Q: What does RPBE//r2SCAN+rVV10 give for the reaction N-H* + N-AlMe(OiPr)* → (N)2Al(OiPr)* + CH4 (later ligand exchange; following N-H* + AlMe2(OiPr) → N-AlMe(OiPr)* + CH4; the grafted Al is bonded to one N and one NH2 of the surface) on AlN(10$\bar{1}$0) with Al-NH$_2$ and N-H surface groups, one on each top Al and N atom (0.93 nm² cell) (remark: not checked against measurements; may be largely strain)?
A: The reaction energy (to the separated products) is -0.18 eV, the reaction energy (to the adsorbed products, before desorption) is -0.07 eV and the desorption energy of the gaseous product is -0.11 eV.

Task: estimate the r2SCAN+rVV10//rev-vdW-DF2 result for Mo(cyclo-CCHCHCHCH)(CH$_2$CHCH$_2$)(CO)$_2$* → Mo(CH$_2$CHCH$_2$)(CO)$_2$* + cyclo-CCHCHCHCH* on Mo(110) (remark: this method puts whole depositions too far uphill).
Answer: reaction energy (each species adsorbed separately) -0.34 eV

Task: estimate the r2SCAN+rVV10//rev-vdW-DF2 result for H transfer from adsorbed CH$_3$OH to adsorbed acac, giving Hacac* + CH$_3$O*, on Rh(211) (Hacac: acetylacetone (enol), acac: acetylacetonate) (remark: not checked against measurements; the slab's lower magnetic state isn't used).
Answer: reaction energy (each species adsorbed separately) -0.26 eV

Q: What does rev-vdW-DF2 give for the elementary step NH$_3$(ads) + F(ads) → NH$_2$(ads) + HF(ads) on the Si-terminated (111) surface of CoSi$_2$ (remark: not checked against measurements)?
A: The reaction energy (each species adsorbed separately) is 0.87 eV.

Q: What does rev-vdW-DF2 give for Al(C$_2$H$_5$)$_3$I* ⟶ Al(C$_2$H$_5$)$_3$* + I* at the Al-terminated (110) facet of γ-phase TiAl (remark: this method puts whole depositions too far uphill)?
A: The reaction energy (each species adsorbed separately) is -0.20 eV.

Q: What does rev-vdW-DF2 give for the surface reaction SiHOH(a) → SiOH(a) + H(a) on the Si termination of hexagonal MoSi$_2$(10$\bar{1}$1) (remark: not checked against measurements)?
A: The reaction energy (each species adsorbed separately) is -0.26 eV.

Q: What does optB88-vdW//rev-vdW-DF2 give for the reaction Ti(N(CH3)2)Cl* → TiCl* + N(CH3)2* on Si-terminated C54-TiSi2(111) (remark: this method puts whole depositions too far uphill)?
A: The reaction energy (each species adsorbed separately) is 0.02 eV.

Task: estimate the RPBE//rev-vdW-DF2 result for CH$_2$CHCH(CH$_2$)O(ads) → CH$_2$CH(O)CHCH(ads) + H(ads) on the Ir(111) surface (remark: not checked against measurements).
Answer: reaction energy (each species adsorbed separately) 0.13 eV